Computed values

Task: estimate the r²SCAN result for monoclinic Y4NSeS2 (space group P2/m).
Answer: optical reflectivity R at 450 nm 14 %, optical reflectivity R at 550 nm 49 %, optical reflectivity R at 633 nm 57 % and optical reflectivity R at 650 nm 58 %

Q: What does r²SCAN give for orthorhombic RhGa2Al (space group Cmcm)?
A: The optical reflectivity R at 450 nm is 49 %, the optical reflectivity R at 550 nm is 53 %, the optical reflectivity R at 633 nm is 50 % and the optical reflectivity R at 650 nm is 49 %.

Task: estimate the r²SCAN result for orthorhombic Hf6MnIr5 (space group Immm).
Answer: optical reflectivity R at 450 nm 43 %, optical reflectivity R at 550 nm 45 %, optical reflectivity R at 633 nm 51 % and optical reflectivity R at 650 nm 52 %

Task: estimate the r²SCAN result for orthorhombic Cs4Au3As (space group Pmm2).
Answer: optical reflectivity R at 450 nm 35 %, optical reflectivity R at 550 nm 28 %, optical reflectivity R at 633 nm 31 % and optical reflectivity R at 650 nm 31 %